First-principles data

We ran ωB97M-V//PBE0-D3(BJ) on the gas-phase reaction Ta(NEt)(OH)3 → Ta(NEt)(OH)2 + OH (remark: not checked against measurements) and found that its bond dissociation enthalpy (BDE) at 298 K is 518.9 kJ/mol, its reaction free energy at 298 K and 1 bar is 468 kJ/mol, its reaction free energy at 500 K and 1 bar is 434 kJ/mol and its reaction free energy at 700 K and 1 bar is 401 kJ/mol.
We ran HSE06 ΔSCF on a Si atom (bonded to 3 Si at 2.37 to 2.39 Å; 3.8 Å from the defect's centre; 0.3 Å into the Si from the Si/SiO2 interface at the channel's lower face) at interstitial H (charge -1; 2.3 Å into the amorphous SiO2 from the SiO2/HfO2 interface nearest the channel's lower face) in a stack of HfO2 on SiO2/Si(110) (remark: atoms' shifts narrowly missed their lab check; one small model of the interface; a bond of the stack has broken; the frozen core made Si's shifts 12% too large in test molecules) and found that its ΔEB(Si 2p) relative to the same atom in the defect-free system is -1.50 eV.
When the gas-phase dissociation AlCl(NHMe) → AlCl + NHMe is calculated with B2GP-PLYP-D3(BJ)//ωB97X-D3(BJ) (remark: not checked against measurements), the D_0 is 2.21 eV.
When F on O's site in amorphous In-Ga-Zn oxide (In:Ga:Zn = 2:1:3) (at an O site originally bonded to Zn at 1.94 Å, Zn at 1.97 Å, In at 2.12 Å, In at 2.27 Å) is calculated with r2SCAN (remark: a learned potential made the glass; not checked against measurements; one site in one model; in a larger cell the conduction band may take its electrons; the ion has left its site, so it's more like an interstitial near a neutral vacancy), the transition level (+/-) below Ec is -0.72 eV.
We ran rev-vdW-DF2 on the CH3I/Mo(321) adsorption system and found that its minimum adsorbate–surface I–Mo distance is 2.81 Å, its maximum C-H bond length within the adsorbate is 1.10 Å and its internal C-I bond length of the adsorbate is 2.24 Å.
We ran PBE0-D3(BJ)//ωB97X-D3(BJ) on the gas-phase dissociative ionization e⁻ + GeH3(SMe) → GeH3⁺ + SMe + 2 e⁻ (remark: not checked against measurements) and found that its thermochemical threshold at 0 K is 11.10 eV.
We ran DD-PBE0 on r2SCAN+rVV10 geometries on anatase TiO2 co-doped with 2 Ga and 1 W on Ti sites per 16 formula units (most stable of the configurations tested, unstressed P-4m2 structure) (remark: not checked against measurements) and found that its computed bandgap is 3.68 eV.
When 4-atom Ru cluster on CH3-covered Si(111) with full coverage of one CH3 on each top-layer Si atom (most stable cluster geometry obtained, surface reaction not included) is calculated with r2SCAN+rVV10 (remark: this method missed its lab check; a much lower form may have been missed; rests on an intact structure that is metastable against reacting with the surface), the fragmentation energy into adsorbed clusters of 2 and 2 atoms is 4.76 eV.